{"formula": "Ni adatom on Ni-precovered (15.6 per nm²), Si-terminated NiSi2(111)", "case": "A = 1.15 nm²", "xc": "RPBE//rev-vdW-DF2", "remark": "the same calculation in rev-vdW-DF2 missed its lab check on clean surfaces", "formation energy against Ni(s) [eV]": 0.56, "adsorption energy difference from the bare surface (positive if weaker) [eV]": 0.97}